formula  symmetry  method  G-modulus [GPa]  modulus of elasticity [GPa]
KMnCl4  P-1  r2SCAN+U+rVV10  9  24
MgAu3  No. 59  r²SCAN  29  81
TaWRe  No. 99  r²SCAN  153  392
LaCu2  No. 191  GGA-PBE  17.5  48
Rb2Pt3Te4  Fddd  r2SCAN+rVV10  8  22
CaBeF4  I41/amd  r²SCAN  31  82
Ta3B  No. 63  r²SCAN  112  290
TiBe2H2  No. 191  GGA-PBE  106  252
ScCoC2  P4/nmm  r²SCAN  115  292
Hf2N2S  No. 164  GGA-PBE  79.9  206
GdBi2O4Cl  No. 123  GGA-PBE  29  76
Cs2CdVF6  Fm-3m  r2SCAN+U  34  87
YPt2B  No. 180  r²SCAN  55  149
Y2Pt2In  No. 127  GGA-PBE  36  95
Tl2Cu2SnSe4  No. 132  r2SCAN+rVV10  9.1  25
NaEuW2O6  No. 225  r²SCAN  94  248
HfPt5Zn2  No. 139  r²SCAN  85  226
Be11C4N2  No. 156  r2SCAN+rVV10  77  206
CeOs5B3  No. 6  r²SCAN  119  311
Rb2NaAu3Bi2  No. 160  r2SCAN+rVV10  9  24
stannite Cu2CdSnSe4  I-42m  r²SCAN  22  59
ScRh2Sn  No. 225  r²SCAN  57  155
gadolinium orthotantalate  No. 13  GGA-PBE  64.3  167
α-phosphorus(V) nitride  No. 15  r²SCAN  93  231